Calculated properties

According to r2SCAN-L, Pd4CuAg [P-3m1] has a magnetization M of 0.00 μB per atom.

According to r2SCAN+rVV10, Ag2CdSiO4 [Pc] has a magnetization M of 0.00 μB per atom.

According to r2SCAN meta-GGA, Sn2B2O7 [C2/m] has a magnetization M of 0.00 μB per atom.

At the r2SCAN meta-GGA level, RbSc22C17 [P-1] shows a magnetization M of 0.00 μB per atom.

According to r2SCAN+rVV10, OsInGa [Fdd2] has a magnetization M of 0.00 μB per atom.

At the r2SCAN+rVV10 level, K3Mn2H2Cl5 [Immm] shows a magnetization M of 0.00 μB per atom.

According to r2SCAN meta-GGA, LaHf2TaC2N2 [R-3m] has a magnetization M of 0.00 μB per atom.

At the r2SCAN meta-GGA level, Sc2FeRu2Al [Cmcm] shows a magnetization M of 0.45 μB per atom.

At the r2SCAN meta-GGA level, Ba4Cu2OSe2F4 [P-4m2] shows a magnetization M of 0.00 μB per atom.

According to r2SCAN meta-GGA, α-stannous sulfide has a magnetization M of 0.00 μB per atom.

According to DFT (PBEsol), NbMoN3 [Cmcm] has a magnetization M of 0.00 μB per atom.

According to r2SCAN meta-GGA, Pd2Tl2In [P-3m1] has a magnetization M of 0.00 μB per atom.

At the r2SCAN meta-GGA level, Rb3W2O8 [C2/c] (remark: the magnetic order is undecided) shows a magnetization M of 0.08 μB per atom.

At the r2SCAN+rVV10 level, ScAl2AsTe3 [P3m1] shows a magnetization M of 0.00 μB per atom.

At the r2SCAN+rVV10 level, KGd3S4F2 [P-3m1] (remark: the magnetic order is undecided) shows a magnetization M of 2.10 μB per atom.

At the r2SCAN meta-GGA level, Mn10RhPd33I2 [Amm2] (remark: the magnetic order is undecided) shows a magnetization M of 0.24 μB per atom.